Q: What does r²SCAN give for an excess sulfur atom in a-W2N (in one cell, at the highest saddle of the easiest endless path, with nearby atoms W 2.29, W 2.35, W 2.38, W 2.40, W 2.40, N 2.48, N 2.59 Å away) (remark: a learned potential made the glass)?
A: The AIM charge of S is -0.97 e, the approximate V̄_S per atom is 13.3 Å^3 and the Δr_max over all host atoms (found for N) is 1.17 angstrom.

Task: estimate the r2SCAN on r2SCAN+rVV10 geometries result for an S atom (bonded to 2 C, and to 2 Cu of the surface) of intact adsorbed Et2S on bare (111)-oriented copper surface (adsorbed at an areal density of 1.14/nm²).
Answer: ground-state partial charge on S from Bader analysis -0.11 e, S Bader charge (core-hole state, incl. hole charge) -0.15 e and increase in the adsorbate's Bader electron population with the core hole (an overestimate of the charge transfer) 0.67

Q: What does r2SCAN on r2SCAN+rVV10 geometries give for an S atom (bonded to O) of intact adsorbed SOCl2 on clean TiN(100) surface (adsorbed at an areal density of 0.86/nm²) (remark: partly dissociated, with a bond stretched by over 18%; at best metastable, as a reacted form is lower)?
A: The ground-state partial charge on S from Bader analysis is 0.91 e, the S Bader charge (core-hole state, incl. hole charge) is 0.59 e and the increase in the adsorbate's Bader electron population with the core hole (an overestimate of the charge transfer) is 1.12.

Q: What does r²SCAN give for P replacing S (P(S)) in cubic ZnS (charge state +3)?
A: The average Bader charge of 2 S atoms 3.7 Å from the defect center is -0.92 e, the Bader atomic charge at a single S site (distance to defect centre: 3.8 Å) is -0.93 e, the Bader atomic charge at a single Zn site (distance to defect centre: 3.9 Å) is 0.95 e, the Bader atomic charge at a single S site (distance to defect centre: 3.9 Å) is -0.93 e, the Bader atomic charge at a single S site (distance to defect centre: 4.0 Å) is -0.91 e and the average Bader charge of 2 Zn atoms 4.1 Å from the defect center is 0.94 e.